Calculated properties

cubic LiTaIr2 (No. 225) (temperature: 300, doping: 20) was studied in a constant relaxation time in r²SCAN with spin-orbit coupling, where its Seebeck coefficient with 10²⁰ electrons per cm³ at 300 K from the bands alone equals -44 μV/K and its Seebeck coefficient with 10²⁰ holes per cm³ at 300 K from the bands alone equals 27 μV/K.
orthorhombic AgPaSe3 (No. 63) (temperature: 300, doping: 20) was studied in a constant relaxation time in r²SCAN with spin-orbit coupling, where its Seebeck coefficient with 10²⁰ electrons per cm³ at 300 K from the bands alone equals 72 μV/K and its Seebeck coefficient with 10²⁰ holes per cm³ at 300 K from the bands alone equals 89 μV/K.